Computed values

Formula	Space group	Theory	Formation energy [eV/atom]
chalcopyrite MgSnAs2	-	vdW-DF3-opt2	-0.32
Ca14CdZnO16 (calcium cadmium zinc oxide)	P4mm	HSE06	-2.77
Pd6B (palladium boride)	C2/c	r2SCAN	-0.20
antiperovskite Mn3CuN	Pm-3m	r2SCAN	-0.32